| Crystal | Symmetry | Case | Functional | Result |
|---|---|---|---|---|
| RuI2Br | Amm2 | 99Ru Mössbauer spectrum | r²SCAN+rVV10 | Ru Mössbauer isomer shift with respect to ruthenium metal -0.69 mm/s; eQV_zz(Ru) 1.13 mm/s; electric field gradient (EFG) Vzz at ruthenium nuclei 14.6 ×10²¹ V/m²; EFG asymmetry parameter η at the Ru site 0.09 |
| Zr3Ni2RuGa3 | P-62m, #189 | Mössbauer signal from 99Ru nuclei | r2SCAN meta-GGA | Ru Mössbauer isomer shift with respect to ruthenium metal -0.36 mm/s; eQV_zz(Ru) 1.44 mm/s; electric field gradient (EFG) Vzz at ruthenium nuclei 18.6 ×10²¹ V/m²; EFG asymmetry parameter η at the Ru site 0.00 |
| Sc3Ru2Cd | P4/mmm, #123 | Mössbauer signal from 99Ru nuclei | r2SCAN meta-GGA | Ru Mössbauer isomer shift with respect to ruthenium metal -0.06 mm/s; eQV_zz(Ru) 0.27 mm/s; electric field gradient (EFG) Vzz at ruthenium nuclei 3.52 ×10²¹ V/m²; EFG asymmetry parameter η at the Ru site 0.00 |
| MgRuAl11 | C2/m, #12 | Mössbauer signal from 99Ru nuclei | r2SCAN meta-GGA | Ru Mössbauer isomer shift with respect to ruthenium metal -0.38 mm/s; eQV_zz(Ru) 0.07 mm/s |
| MnRuIr2 | P4/mmm | 99Ru Mössbauer spectrum | r2SCAN meta-GGA | Ru Mössbauer isomer shift with respect to ruthenium metal -0.11 mm/s; eQV_zz(Ru) -0.04 mm/s |
| Dy3Ru2Ge3 | Cmcm | 99Ru Mössbauer spectrum | r2SCAN meta-GGA | Ru Mössbauer isomer shift with respect to ruthenium metal -0.38 mm/s; eQV_zz(Ru) -0.45 mm/s; electric field gradient (EFG) Vzz at ruthenium nuclei -5.82 ×10²¹ V/m²; EFG asymmetry parameter η at the Ru site 0.51 |
| KRu(PO4)2 | P-1, #2 | Mössbauer signal from 99Ru nuclei | r2SCAN meta-GGA | Ru Mössbauer isomer shift with respect to ruthenium metal -0.01 mm/s; eQV_zz(Ru) 0.21 mm/s; electric field gradient (EFG) Vzz at ruthenium nuclei 2.65 ×10²¹ V/m²; EFG asymmetry parameter η at the Ru site 0.56 |
| ruthenium diselenide | Pnnm, #58 | Mössbauer signal from 99Ru nuclei | r2SCAN meta-GGA | Ru Mössbauer isomer shift with respect to ruthenium metal -0.52 mm/s; eQV_zz(Ru) 0.36 mm/s; electric field gradient (EFG) Vzz at ruthenium nuclei 4.62 ×10²¹ V/m²; EFG asymmetry parameter η at the Ru site 0.97 |
| ZrRuSn | P4/nmm, #129 | Mössbauer signal from 99Ru nuclei | r2SCAN meta-GGA | Ru Mössbauer isomer shift with respect to ruthenium metal -0.35 mm/s; eQV_zz(Ru) -0.37 mm/s; electric field gradient (EFG) Vzz at ruthenium nuclei -4.76 ×10²¹ V/m²; EFG asymmetry parameter η at the Ru site 0.00 |
| double perovskite Ca2LaRuO6 | - | Mössbauer signal from 99Ru nuclei | r2SCAN meta-GGA | Ru Mössbauer isomer shift with respect to ruthenium metal 0.05 mm/s; eQV_zz(Ru) -0.21 mm/s; electric field gradient (EFG) Vzz at ruthenium nuclei -2.65 ×10²¹ V/m²; EFG asymmetry parameter η at the Ru site 0.70 |
| YScRuIr | F-43m | 99Ru Mössbauer spectrum | r2SCAN meta-GGA | Ru Mössbauer isomer shift with respect to ruthenium metal -0.26 mm/s; eQV_zz(Ru) 0.00 mm/s |
| Ru2AlP | Cmcm | 99Ru Mössbauer spectrum | r2SCAN meta-GGA | Ru Mössbauer isomer shift with respect to ruthenium metal -0.51 mm/s; eQV_zz(Ru) -0.03 mm/s; electric field gradient (EFG) Vzz at ruthenium nuclei -0.34 ×10²¹ V/m²; EFG asymmetry parameter η at the Ru site 0.56 |
| Sc3Ru3Ge2B | P-62m, #189 | Mössbauer signal from 99Ru nuclei | r2SCAN meta-GGA | Ru Mössbauer isomer shift with respect to ruthenium metal -0.30 mm/s; eQV_zz(Ru) 0.38 mm/s; electric field gradient (EFG) Vzz at ruthenium nuclei 4.89 ×10²¹ V/m²; EFG asymmetry parameter η at the Ru site 0.75 |
| Y3RuBr3 | P2_1/m, #11 | Mössbauer signal from 99Ru nuclei | r²SCAN+rVV10 | Ru Mössbauer isomer shift with respect to ruthenium metal 0.25 mm/s; eQV_zz(Ru) -1.25 mm/s; electric field gradient (EFG) Vzz at ruthenium nuclei -16.1 ×10²¹ V/m²; EFG asymmetry parameter η at the Ru site 0.20 |
| La3RuC4 | C2/m, #12 | Mössbauer signal from 99Ru nuclei | r2SCAN meta-GGA | Ru Mössbauer isomer shift with respect to ruthenium metal 0.03 mm/s; eQV_zz(Ru) -1.72 mm/s; electric field gradient (EFG) Vzz at ruthenium nuclei -22.2 ×10²¹ V/m²; EFG asymmetry parameter η at the Ru site 0.04 |
| LaRuPO | P4/nmm, #129 | Mössbauer signal from 99Ru nuclei | r2SCAN meta-GGA | Ru Mössbauer isomer shift with respect to ruthenium metal -0.38 mm/s; eQV_zz(Ru) 0.40 mm/s; electric field gradient (EFG) Vzz at ruthenium nuclei 5.12 ×10²¹ V/m²; EFG asymmetry parameter η at the Ru site 0.00 |
| Ta6RuGa | Pm-3, #200 | Mössbauer signal from 99Ru nuclei | r2SCAN meta-GGA | Ru Mössbauer isomer shift with respect to ruthenium metal 0.09 mm/s; eQV_zz(Ru) 0.00 mm/s |
| VRuRhZn | F-43m | 99Ru Mössbauer spectrum | r2SCAN meta-GGA | Ru Mössbauer isomer shift with respect to ruthenium metal -0.27 mm/s; eQV_zz(Ru) 0.00 mm/s |
| BiRuO4 | Cmcm, #63 | Mössbauer signal from 99Ru nuclei | r2SCAN meta-GGA | Ru Mössbauer isomer shift with respect to ruthenium metal 0.04 mm/s; eQV_zz(Ru) 0.16 mm/s; electric field gradient (EFG) Vzz at ruthenium nuclei 2.11 ×10²¹ V/m²; EFG asymmetry parameter η at the Ru site 0.35 |
| Y3Ru2Ge7 | Cmmm, #65 | Mössbauer signal from 99Ru nuclei | r2SCAN meta-GGA | Ru Mössbauer isomer shift with respect to ruthenium metal -0.29 mm/s; eQV_zz(Ru) -0.21 mm/s; electric field gradient (EFG) Vzz at ruthenium nuclei -2.68 ×10²¹ V/m²; EFG asymmetry parameter η at the Ru site 0.66 |
| Sc3RuCu2 | P4/mmm, #123 | Mössbauer signal from 99Ru nuclei | r2SCAN meta-GGA | Ru Mössbauer isomer shift with respect to ruthenium metal -0.03 mm/s; eQV_zz(Ru) 0.42 mm/s; electric field gradient (EFG) Vzz at ruthenium nuclei 5.41 ×10²¹ V/m²; EFG asymmetry parameter η at the Ru site 0.00 |
| Zr2RuPdBi2 | I-42d, #122 | Mössbauer signal from 99Ru nuclei | r2SCAN meta-GGA | Ru Mössbauer isomer shift with respect to ruthenium metal -0.39 mm/s; eQV_zz(Ru) 0.04 mm/s; electric field gradient (EFG) Vzz at ruthenium nuclei 0.57 ×10²¹ V/m²; EFG asymmetry parameter η at the Ru site 0.00 |
| Mg8Ru | I4/mmm | 99Ru Mössbauer spectrum | r2SCAN meta-GGA | Ru Mössbauer isomer shift with respect to ruthenium metal -0.57 mm/s; eQV_zz(Ru) -0.03 mm/s; electric field gradient (EFG) Vzz at ruthenium nuclei -0.36 ×10²¹ V/m²; EFG asymmetry parameter η at the Ru site 0.00 |
| LiCuRuF6 | Pc, #7 | Mössbauer signal from 99Ru nuclei | r2SCAN meta-GGA | Ru Mössbauer isomer shift with respect to ruthenium metal -0.69 mm/s; eQV_zz(Ru) -1.30 mm/s; electric field gradient (EFG) Vzz at ruthenium nuclei -16.7 ×10²¹ V/m²; EFG asymmetry parameter η at the Ru site 0.22 |
| LaCoRuGa2 | I-4m2, #119 | Mössbauer signal from 99Ru nuclei | r2SCAN meta-GGA | Ru Mössbauer isomer shift with respect to ruthenium metal -0.29 mm/s; eQV_zz(Ru) 0.60 mm/s; electric field gradient (EFG) Vzz at ruthenium nuclei 7.74 ×10²¹ V/m²; EFG asymmetry parameter η at the Ru site 0.00 |
| KHg2RuCl8 | P-1 | 99Ru Mössbauer spectrum | r²SCAN+rVV10 | Ru Mössbauer isomer shift with respect to ruthenium metal -0.58 mm/s; eQV_zz(Ru) -1.41 mm/s; electric field gradient (EFG) Vzz at ruthenium nuclei -18.3 ×10²¹ V/m²; EFG asymmetry parameter η at the Ru site 0.05 |
| V4W3Ru2 | P-3m1, #164 | Mössbauer signal from 99Ru nuclei | r2SCAN meta-GGA | Ru Mössbauer isomer shift with respect to ruthenium metal 0.12 mm/s; eQV_zz(Ru) -0.01 mm/s |
| BiMnRuO6 | P4_2nm, #102 | Mössbauer signal from 99Ru nuclei | r2SCAN meta-GGA | Ru Mössbauer isomer shift with respect to ruthenium metal -0.09 mm/s; eQV_zz(Ru) 0.89 mm/s; electric field gradient (EFG) Vzz at ruthenium nuclei 11.4 ×10²¹ V/m²; EFG asymmetry parameter η at the Ru site 0.43 |
| Nb5Ru4Si4 | I4/m, #87 | Mössbauer signal from 99Ru nuclei | r2SCAN meta-GGA | Ru Mössbauer isomer shift with respect to ruthenium metal -0.10 mm/s; eQV_zz(Ru) 0.28 mm/s; electric field gradient (EFG) Vzz at ruthenium nuclei 3.64 ×10²¹ V/m²; EFG asymmetry parameter η at the Ru site 0.30 |
| Ru2HfSi | Fm-3m, #225 | Mössbauer signal from 99Ru nuclei | r2SCAN meta-GGA | Ru Mössbauer isomer shift with respect to ruthenium metal -0.47 mm/s; eQV_zz(Ru) 0.00 mm/s |
| YHfRu2 | P4/mmm, #123 | Mössbauer signal from 99Ru nuclei | r2SCAN meta-GGA | Ru Mössbauer isomer shift with respect to ruthenium metal -0.14 mm/s; eQV_zz(Ru) 0.08 mm/s; electric field gradient (EFG) Vzz at ruthenium nuclei 1.04 ×10²¹ V/m²; EFG asymmetry parameter η at the Ru site 0.00 |
| Sc6RuZn3 | P2_1/m, #11 | Mössbauer signal from 99Ru nuclei | r2SCAN meta-GGA | Ru Mössbauer isomer shift with respect to ruthenium metal 0.10 mm/s; eQV_zz(Ru) 0.65 mm/s; electric field gradient (EFG) Vzz at ruthenium nuclei 8.39 ×10²¹ V/m²; EFG asymmetry parameter η at the Ru site 0.70 |